{"compound": "methylated amorphous SiO2 (a model of SiOCH), with 2.8 Si-CH3 and 1.4 OH per nm²", "system": "reaction O-[C4H12NSi]* + Ru(EtCp)2 → O-Ru(EtCp)* + [C4H12NSi]EtCp (Ru(EtCp)2 = bis(ethylcyclopentadienyl)ruthenium) at a full inhibitor layer of bis(dimethylamino)dimethylsilane (bound by SiMe2(NMe2)2 + H* → SiC4H12N* + C2H7N; 0.7 per nm²), 1.45 nm² cell", "method": "rev-vdW-DF2//r²SCAN+rVV10", "remark": "not checked against measurements; a higher saddle may lie on the way; from a constrained structure, not a true saddle; one patch of a glass that a learned potential made; the slab may have a lower form", "transition-state energy referenced to the reactants at infinite separation [eV]": 3.13, "activation barrier relative to the adsorbed state [eV]": 3.84}
{"compound": "Ru(0001) (clean surface)", "system": "reaction [C6H17N2Si]* + Hf(OtBu)4 → OtBu* + [C6H17N2Si]Hf(OtBu)3* (Hf(OtBu)4 = tetrakis(tert-butoxo)hafnium) at a full inhibitor layer of bis(dimethylamino)dimethylsilane (bound by SiMe2(NMe2)2 → SiC6H17N2* + ½ H2; 1.9 per nm²), less one molecule per cell,, 1.57 nm² cell", "method": "rev-vdW-DF2//r²SCAN+rVV10", "remark": "not checked against measurements; from a constrained structure, not a true saddle", "transition-state energy referenced to the reactants at infinite separation [eV]": 1.93, "activation barrier relative to the adsorbed state [eV]": 3.13}
{"compound": "amorphous Si3N4 with 4.3 NH2 and 4.3 NH per 100 Å² of surface", "system": "reaction Ru(dmbd)(CO)3 → Ru(dmbd)(CO)2* + CO (Ru(dmbd)(CO)3 = tricarbonyl(2,3-dimethylbutadiene)ruthenium) at a full inhibitor layer of butanal (bound by butanal → C4H8O*; 0.9 per nm²), 1.16 nm² cell", "method": "optB88-vdW//r²SCAN+rVV10", "remark": "not checked against measurements; from a constrained structure, not a true saddle; its edge-sharing tetrahedra may be unusually reactive; one patch of a glass that a learned potential made; the constraint may raise the top; the slab has a lower form; the true top may be higher", "transition-state energy referenced to the reactants at infinite separation [eV]": 0.91, "activation barrier relative to the adsorbed state [eV]": 1.89, "shift of the transition-state energy by the inhibitor, inhibited less uninhibited surface, each at its best site [eV]": 0.15}
{"compound": "W(110) (clean surface)", "system": "reaction [C5H4N]* + Mo(CO)6 → [C5H4N]Mo(CO)5* + CO at a full inhibitor layer of pyridine (bound by pyridine → C5H4N* + ½ H2; 4.7 per nm²), 1.48 nm² cell", "method": "optB88-vdW//r²SCAN+rVV10", "remark": "not checked against measurements; a higher saddle may lie on the way", "transition-state energy referenced to the reactants at infinite separation [eV]": 2.69, "activation barrier relative to the adsorbed state [eV]": 3.23}